Simulation summary

According to RPBE//r²SCAN+rVV10, the reaction In* + CH3COOH(g) → In(CH3COO)* + H* (on O) at a top In atom (originally bonded to 5 O) on bare bixbyite In2O3(111) (1.78 nm² cell) (remark: not checked against measurements; a state may be metastable) has a reaction energy ΔE for taking up the ligand of -1.01 eV.
According to r²SCAN+rVV10, the reaction Al(NMe2)2* + F* + Ga(NMe2)3(g) → Al(NMe2)3* + GaF(NMe2)2(g) at a top Al atom (originally bonded to 3 F and 3 O) on fluorinated α-Al2O3(0001), with 10.2 F per nm² (in a rebuilt form of the surface, 1.37 nm² cell) (remark: not checked against measurements; a state may be metastable; the starting site has a lower form; the surface has many rebuilt forms, and lower ones may exist) has a reaction energy ΔE for taking up the ligand of 0.65 eV.
At the ωB97M-V//r²SCAN+rVV10 level, the reaction Ga* + F* + Zn(C2H5)2(g) → Ga(C2H5)* + ZnF(C2H5)(g) at a top Ga atom (originally bonded to 3 F and 2 O) on fluorinated β-Ga2O3(010), with 11.6 F per nm² (1.37 nm² cell) (remark: not checked against measurements; the surface is metastable, as it has a lower form) shows a reaction energy ΔE for taking up the ligand of -0.26 eV.
According to ωB97M-V//r²SCAN+rVV10, the reaction Hf(dmae)* + Cl* + Hdmae(g) → Hf(dmae)2* + HCl(g) (dmae = 2-dimethylaminoethoxide) at a top Hf atom (originally bonded to 4 O and 3 Cl) on HfO₂(1̄11) (monoclinic, chlorinated surface, 9.2 Cl/nm²) (surface unit cell of 1.31 nm²) (remark: not checked against measurements; includes the strain of a crowded layer; may include a rearrangement of the surface) has a reaction energy ΔE for taking up the ligand of -0.39 eV.
At the HSE06-D3(BJ)//r²SCAN+rVV10 level, the reaction Zn* + F* + Hhfac(g) → Zn(hfac)* + HF(g) at the added Zn atom (originally bonded to 5 F) on (110) ZnF₂ with one additional ZnF₂ unit (surface unit cell of 1.65 nm²) (remark: not checked against measurements) shows a reaction energy ΔE for taking up the ligand of -0.83 eV.
At the RPBE//r²SCAN+rVV10 level, the reaction Cr* + CH3SH(g) → Cr(SCH3)* + H* (on O) at a top Cr atom (originally bonded to 5 O) on bare Cr₂O₃(011̄2) surface (surface unit cell of 1.32 nm²) (remark: not checked against measurements) shows a reaction energy ΔE for taking up the ligand of -0.42 eV.
According to HSE06-D3(BJ)//r²SCAN+rVV10, the reaction In* + pyridine(g) → In(py)* (py = pyridine) at a top In atom (originally bonded to 6 F) on (011̄2) InF₃ surface (surface unit cell of 1.17 nm²) (remark: not checked against measurements) has a reaction energy ΔE for taking up the ligand of -1.13 eV.
At the r²SCAN+rVV10 level, the reaction AlBr* + F* + HBr(g) → AlBr2* + HF(g) at a top Al atom (originally bonded to 5 F) on AlF₃ in the amorphous phase (surface unit cell of 1.39 nm²) (remark: not checked against measurements; one site of one small amorphous model) shows a reaction energy ΔE for taking up the ligand of 0.53 eV.
According to HSE06-D3(BJ)//r²SCAN+rVV10, the reaction SnH2* + F* + SiH4(g) → SnH3* + SiH3F(g) at a top Sn atom (originally bonded to 5 O and 1 F) on fluorinated (110) face of rutile-phase SnO₂ carrying 9.3 fluorine atoms per square nanometer (surface unit cell of 1.29 nm²) (remark: not checked against measurements; a state may be metastable; sensitive to the slab's thickness) has a reaction energy ΔE for taking up the ligand of 1.01 eV.
At the ωB97M-V//r²SCAN+rVV10 level, the reaction Hf(OCH3)* + F* + Si(CH3)3(OCH3)(g) → Hf(OCH3)2* + SiF(CH3)3(g) at a top Hf atom (originally bonded to 6 F) on (100) HfF₄ surface (surface unit cell of 1.52 nm²) (remark: not checked against measurements; a state may be metastable) shows a reaction energy ΔE for taking up the ligand of -0.30 eV.
At the ωB97M-V//r²SCAN+rVV10 level, the reaction Ni* + pyridine(g) → Ni(py)* (py = pyridine) at the added Ni atom (originally bonded to 4 Cl) on (101̄4) NiCl₂ with one additional NiCl₂ unit (surface unit cell of 1.44 nm²) (remark: not checked against measurements) shows a reaction energy ΔE for taking up the ligand of -2.09 eV.
At the ωB97M-V//r²SCAN+rVV10 level, the reaction Zn(NH3)* + NH3(g) → Zn(NH3)2* at a top Zn atom (originally bonded to 4 F and 1 O) on (101̄0) surface of fluorinated wurtzite-type ZnO, 11.9 F atoms/nm² (surface unit cell of 1.34 nm²) (remark: not checked against measurements; the surface is metastable, as it has a lower form) shows a reaction energy ΔE for taking up the ligand of -1.35 eV.
According to ωB97M-V//r²SCAN+rVV10, the reaction Ga(acac)2* + F* + Hacac(g) → Ga(acac)3* + HF(g) at the added Ga atom (originally bonded to 6 F) on (011̄2) GaF₃ with one additional GaF₃ unit (surface unit cell of 2.01 nm²) (remark: not checked against measurements; a state may be metastable; crowded by its periodic images) has a reaction energy ΔE for taking up the ligand of 0.33 eV.
At the HSE06-D3(BJ)//r²SCAN+rVV10 level, the reaction Zr* + pyridine(g) → Zr(py)* (py = pyridine) at a top Zr atom (originally bonded to 6 F) on β-ZrF4(-111) (1.80 nm² cell) (remark: not checked against measurements; a state may be metastable) shows a reaction energy ΔE for taking up the ligand of -1.23 eV.
According to HSE06-D3(BJ)//r²SCAN+rVV10, the reaction Zr(NMe2)3* + F* + Ga(NMe2)3(g) → Zr(NMe2)4* + GaF(NMe2)2(g) at a top Zr atom (originally bonded to already come out onto the surface, 6.4 Å from its site, and has 6 F) on m-ZrO₂(1̄11) fluorinated to 18.0 F per nm² (restructured surface, 1.33 nm² supercell) (remark: not checked against measurements; a state may be metastable; includes a rearrangement of the surface; the surface has many rebuilt forms, and lower ones may exist; the surface is metastable, as it has a lower form) has a reaction energy ΔE for taking up the ligand of 0.10 eV.
At the RPBE//r²SCAN+rVV10 level, the reaction Hf* + F* + SiBr4(g) → HfBr* + SiFBr3(g) at the added Hf atom (originally bonded to 6 F) on (100) HfF₄ with one additional HfF₄ unit (surface unit cell of 1.52 nm²) (remark: not checked against measurements) shows a reaction energy ΔE for taking up the ligand of -0.09 eV.